Simulation summary

Crystal & Space group & Case & Functional & Remark & Result \\
\hline
Ir in place of one Co atom 3.0 Å below the Co/Si-terminated CoSi(100) surface & - & - & r2SCAN+rVV10 on rescaled rev-vdW-DF2 geometries & the same calculation in rev-vdW-DF2 missed its lab check on pure metals; the slab may have a lower magnetic state & segregation energy E_seg with respect to the same type of site at a depth of 4.3 Å (negative if this site is favoured) -0.12 eV \\
Ti & No. 194 & Co_Ti at the unstable stacking fault along the 1/3[-12-10] slip path on (10-10) & RPBE on r2SCAN geometries & not checked against measurements; a lower structure may be missing; this method finds another magnetic state & E_seg at the site nearest the fault plane, negative for binding -0.045 eV; E_seg at the most stable site near the fault, negative for binding -0.521 eV \\
Ni substituting for one Al atom in the outermost atomic layer of Al-terminated NiAl(100) & - & - & RPBE on rescaled rev-vdW-DF2 geometries & the same calculation in rev-vdW-DF2 missed its lab check on pure metals & segregation energy E_seg with respect to the same type of site at a depth of 5.7 Å (negative if this site is favoured) -0.92 eV \\
Sc-terminated ScSi(010) with one Si atom 2.1 Å below the surface replaced by Hf & - & axis convention c < a < b, Hf does not stay on the substitutional site & BEEF-vdW on rescaled rev-vdW-DF2 geometries & the same calculation in rev-vdW-DF2 missed its lab check on pure metals; a host atom moved far off its site; reference state: run without spin, though it may be magnetic & segregation energy E_seg with respect to the same type of site at a depth of 5.4 Å (negative if this site is favoured) -0.61 eV \\
one Pd-for-Si substitution 1.5 Å deep in IrSi(011) with Si termination & - & cell edges b₀ < a₀ < c₀ & r2SCAN+rVV10 on rescaled rev-vdW-DF2 geometries & the same calculation in rev-vdW-DF2 missed its lab check on pure metals; a whole plane shifted sideways, so it may depend on the slab's size; reference state: a whole plane shifted sideways, so it may depend on the slab's size & segregation energy E_seg with respect to the same type of site at a depth of 4.5 Å (negative if this site is favoured) -0.43 eV \\